DFT results

Task: estimate the RPBE result for O at the asymmetric 35.4° grain boundary (1 -4 1)/(-11 -4 5) (Σ27) in bcc Mo (lowest arrangement found, 1.58 solute atoms per nm²) (remark: not checked against measurements; the solute changed the boundary's structure).
Answer: mean segregation energy per solute atom from the most favorable site in bulk Mo, negative if bound -2.55 eV